Calculated properties

crystal  case  functional  remark  non-dissociative adsorption energy (negative if bound) [eV]
non-crystalline HfO<sub>2</sub> with 6.7 surface OH groups per square nanometer  dimethylbis(methylcyclopentadienyl)hafnium adsorbed on a full inhibitor layer of acetylacetone (enol) (bound by Hacac + OH* → C5H7O2* + H2O; 3.3 per nm²), less one molecule per cell,, 1.19 nm² cell  HSE06-D3(BJ)//r2SCAN+rVV10  not checked against measurements; one patch of a glass that a learned potential made  -0.80
non-crystalline SiO<sub>2</sub> with 4.1 surface OH groups per square nanometer  H2 adsorbed on a full inhibitor layer of butanoic acid (bound by nPrCOOH + OH* → C4H7O2* + H2O; 3.4 per nm²), 1.45 nm² cell  HSE06-D3(BJ)//r2SCAN+rVV10  r2SCAN+rVV10 missed its lab check on layers' densities and losses; one patch of a glass that a learned potential made; the slab has a lower form  -0.12
bare Ru(0001)  TiBr4 adsorbed on a full inhibitor layer of aniline (bound by aniline → C6H6N* + ½ H2; 1.9 per nm²), less one molecule per cell,, 1.57 nm² cell  optB88-vdW//r2SCAN+rVV10  not checked against measurements; a better pose may have been missed  -1.26
clean (111) surface of copper  tricarbonyl(1,3-cyclohexadiene)ruthenium adsorbed on a full inhibitor layer of butanethiol (bound by BuSH → C4H9S* + ½ H2; 6.1 per nm²), less one molecule per cell,, 1.48 nm² cell  r2SCAN+rVV10  not checked against measurements  -0.60
clean (110) surface of tungsten  MoF6 adsorbed on a full inhibitor layer of butylphosphonic acid (bound by BuPO3H2 → PC4H10O3* + ½ H2; 5.4 per nm²), 1.48 nm² cell  r2SCAN+rVV10  not checked against measurements; the adsorbed precursor is ionized, so this holds only at about one per cell  -2.12
bare TiN(100)  WCl5 adsorbed on a full inhibitor layer of acetic acid (bound by AcOH → C2H3O2* + ½ H2; 5.6 per nm²), less one molecule per cell,, 1.78 nm² cell  optB88-vdW//r2SCAN+rVV10  not checked against measurements  -2.57